Computed values

crystal & symmetry & case & theory & remark & E$_{f}$ [eV per atom] \\
\hline
TaCuO$_{3}$ & R$\bar{3}$c & - & r2SCAN & - & -2.2 \\
CoMnY & Imma & - & PBE & doubtful: it includes the strain energy of another functional's geometry & -0.1 \\
SnC & P6$_{3}$mc & - & WC & doubtful: it includes the strain energy of another functional's geometry & 0.8 \\
wolframite-type NbScO$_{4}$ & P2/c & - & PBE & doubtful: it includes the strain energy of another functional's geometry & -3.0 \\
Ag2CuAuPd2Sn2 & Pm & 2 + 2 superlattice & AM05 & - & -0.2 \\
SnCsClIBr & P4/mmm & 1 + 1 superlattice & PET-OMat-S (machine-learned potential) & - & -1.3 \\
Nb6GaSb & Pm-3 & 1 + 1 superlattice & PET-OMAD-S (machine-learned potential) & - & -0.3 \\
ordered GaSb$_{0.25}$P$_{0.25}$As$_{0.5}$ & Pc & 2 + 2 superlattice & PBEsol & - & -0.3 \\